According to MGGAC, ZnCuMo2O8 [P-1] has a maximum atom-resolved spin moment of 0.705 μ_B. At the DFT (LDA) level, NbCoSi [F-43m] (on the lattice of MoCoSi) shows a maximum atom-resolved spin moment of 0.000 μ_B. At the DFT-HSE06 level, EuGeLi2S4 [#121] shows a maximum atom-resolved spin moment of 6.713 μ_B. At the vdW-DF2 level, CuNi2IO6 [R3] (remark: doubtful: the cells may be in different spin or electronic states, so their differences needn't come from the stated change) shows a maximum atom-resolved spin moment of 1.312 μ_B.